| formula | symmetry | system | functional | result |
|---|---|---|---|---|
| OsK2RbO4 | I-4m2 | - | DFT (PBEsol) | mean atomic volume 18.3 Å³/atom |
| NiTa3 | Pm-3n | neutral N in an interstitial position, simulation box of 32 atoms | WC | density of states N(E) averaged over approximately EF ± 0.4 eV 0.904 states/eV per atom |
| ZnMoNb2 | P4/mmm | Cu-for-Zn substitution, 25% Cu-doped | r2SCAN meta-GGA | lattice parameter a 3.275 Å; c 6.060 Å; average distance from the dopant site to its 14 nearest neighbors 2.946 Å; atomic volume change ΔΩ/Ω0 -0.843 % |
| L12 Cu3Pd | - | Hf-for-Pd substitution, 1 of 8 replaced | r2SCAN+D3(BJ)-ATM | substitutional energy 0.43 eV |
| Sn2GeBr6 | P-31m | - | vdW-DF3-opt1 | formation energy -0.97 eV/atom |
| Ti3MoRh2 | P4/mmm | (110) surface, 8.8 Å film | HSE12s | computed Eg 0.00 eV |
| NbCu2 | Immm | - | BEEF-vdW | mean atomic volume 14.3 Å³/atom |
| CaMoSiO5 | C2/c | Bi substituting for Si, 1 in 4 | r2SCAN+D3(BJ)-ATM | M_tot per cell 7 Bohr magnetons; largest on-site spin moment 1.111 Bohr magnetons |
| BaMoF6 | R-3m | - | PET-OMat-S (machine-learned potential) | lowest optical-branch frequency at the BZ center (negative for an imaginary mode) -54.18 cm⁻¹ |
| Mo4Zr4Si3Ge | Pm | - | MACE-MPA-0 (machine-learned potential) | bulk modulus B0 186 GPa |
| Mn2Fe3Al3 | Immm | - | DFT-LDA | density of states N(E) averaged over approximately EF ± 0.2 eV 0.663 states/eV per atom |
| Al2GdSi2 | P-3m1 | neutral vacancy on the Si sublattice, simulation box of 30 atoms | HSE06 hybrid DFT | density of states N(E) averaged over approximately EF ± 0.4 eV 0.293 states/eV per atom; spin polarization near the Fermi level 7.57 %; M_tot per cell 43.55 Bohr magnetons; largest on-site spin moment 7.148 Bohr magnetons |